According to DFT-PBE, Ti3VO8 (Immm) (+1% uniaxial strain along [010]) (remark: doubtful) has a density of states within about 0.4 eV of the Fermi level of 0.282 states/eV per atom and a spin polarisation near the Fermi level of 90.65 %.
According to rev-vdW-DF2, Hf6TaNbC8 (C2/m) has a density of states within about 0.4 eV of the Fermi level of 0.219 states/eV per atom.
At the DFT-PBEsol level, sigma-Ta2Al (P42/mnm) (+1% uniaxial strain along [110], other dimensions held) shows a density of states within about 0.4 eV of the Fermi level of 0.634 states/eV per atom, an energy relative to the unstrained cell of 1.623 meV/atom and a uniaxial stress, positive in tension of 3.167 GPa.
At the DFT (LDA) level, In₃Te₄ (Fd-3m) shows a density of states within about 0.4 eV of the Fermi level of 0.311 states/eV per atom.
At the revPBE level, VSi₃C₄ (P3m1) shows a density of states within about 0.4 eV of the Fermi level of 0.191 states/eV per atom.
At the DFT-PBE level, Ti₃TaNb₄Ru₈ (P4mm) (biaxially strained by -0.5% in the (100) plane) shows a density of states within about 0.4 eV of the Fermi level of 0.793 states/eV per atom and a mean in-plane stress, positive in tension of -1.970 GPa.
At the SCAN level, Hf₄Ti₃N₇ (C2/m) (under uniaxial strain of +2% in the [010] direction) shows a density of states within about 0.4 eV of the Fermi level of 0.376 states/eV per atom.
According to PBE+D3(BJ), In2GaBi3 (C222) (+0.8% biaxial strain in the (100) plane) has a density of states within about 0.4 eV of the Fermi level of 0.363 states/eV per atom.
According to DFT-PBE, Ti2AlN3 (P63mc) (on the lattice of In2AlN3) has a density of states within about 0.4 eV of the Fermi level of 0.594 states/eV per atom.
At the DFT-PBEsol level, TiVO₄ (Pc) (biaxially strained by -3% in the (010) plane) shows a density of states within about 0.4 eV of the Fermi level of 0.416 states/eV per atom, a largest spin moment on one atom of 0.875 μB, an energy relative to the unstrained cell of 14.94 meV/atom and a mean in-plane stress, positive in tension of -7.863 GPa.
According to DFT (LDA), TiMoP (Pmn2₁) has a density of states within about 0.4 eV of the Fermi level of 0.580 states/eV per atom.
According to DFT-PBEsol, rock-salt GeTe (biaxially strained by -3% in the (001) plane) has a density of states within about 0.4 eV of the Fermi level of 0.174 states/eV per atom and a mean in-plane stress, positive in tension of -5.724 GPa.
At the DFT-PBE level, RuCo2PdSi8 (Pmmm) (at 12 GPa) shows a density of states within about 0.4 eV of the Fermi level of 0.285 states/eV per atom.
According to DFT (LDA), Co₃NiSi₈ (Pm-3m) has a density of states within about 0.4 eV of the Fermi level of 0.284 states/eV per atom.
According to DFT-r2SCAN, Pt₄S₃Se₃Te₂ (Pm) (under uniaxial strain of -1.6% in the [010] direction) has a density of states within about 0.4 eV of the Fermi level of 0.183 states/eV per atom.
According to PBE+D3(BJ), hcp Li (P6₃/mmc) has a density of states within about 0.4 eV of the Fermi level of 0.446 states/eV per atom, a shear modulus (Hill average) of 6.11 GPa, a Young's modulus (Hill average) of 16.21 GPa, an energy relative to the bcc structure of -4.32 meV/atom, a Poisson's ratio (Hill average) of 0.326 and a longitudinal speed of sound in a polycrystal of 6.239 km/s. As measured, Li (Im-3m) has a Young's modulus of 11.8 GPa, a Poisson's ratio of 0.362 and a longitudinal speed of sound of 6000 m/s. As measured, Li (bcc, Im-3m) has a shear modulus of 4.3 GPa.